{"compound": "V2Hf3Se10", "space_group": "P-3m1", "method": "PBE+D3(BJ)", "formation energy [eV/atom]": -1.0}
{"compound": "Zn3MgO4", "space_group": "Pmm2", "system": "biaxial ε∥ = -1%, (001) plane", "method": "DFT-PBEsol", "longest distance from O to its first shell of neighbours [Å]": 1.979, "strain normal to the (001) plane [%]": 1.532}
{"compound": "LiCsClBr", "space_group": "R3m", "system": "at 0.5 GPa", "method": "DFT-PBE", "volume [Å³/atom]": 30}
{"compound": "rock-salt CsF", "space_group": "Fm-3m", "system": "+3% biaxial strain in the (001) plane, other dimensions held", "method": "DFT-r2SCAN", "energy relative to the unstrained cell [meV/atom]": 7.362, "mean in-plane stress, positive in tension [GPa]": 1.564}
{"compound": "Sn3TiS6Se2", "space_group": "Cm", "system": "biaxial ε∥ = +2.4%, (001) plane", "method": "PET-MAD-S 1.6+D3(BJ) (machine-learned potential)", "energy relative to the unstrained cell [meV/atom]": 8.262, "mean in-plane stress, positive in tension [GPa]": 2.295}
{"compound": "h-gallium(II) telluride", "method": "PBE+D3(BJ)", "energy relative to the P63mc structure [meV/atom]": -0.97}
{"compound": "manganese monoxide", "space_group": "I-4m2", "system": "(001) in-plane biaxial strain of +1.5%, no out-of-plane cell relaxation", "method": "DFT (LDA)", "largest spin moment on one atom [μB]": 3.389, "energy relative to the unstrained cell [meV/atom]": 4.879, "mean in-plane stress, positive in tension [GPa]": 4.500, "experiment": "unstrained MnO (Fm-3m): ordered moment = 4.58 μB (for Mn)"}
{"compound": "Ti3Te4", "space_group": "C2/m", "method": "DFT-PBE", "volume [Å³/atom]": 24}
{"compound": "Hf3C2", "space_group": "P63/mmc", "system": "at 8 GPa", "method": "DFT-PBEsol", "volume [Å³/atom]": 14}
{"compound": "ZrRu2CaO6", "space_group": "R32", "system": "at 5 GPa", "method": "MACE-MPA-0 (machine-learned potential)", "volume [Å³/atom]": 11}
{"compound": "HfMoO5", "space_group": "C2/m", "system": "-1.6% uniaxial strain along [100]", "method": "DFT-PBE", "volume [Å³/atom]": 15}
{"compound": "cubic BAs", "space_group": "F-43m", "method": "DFT-PBEsol", "mean electron effective mass [m_e]": 0.29}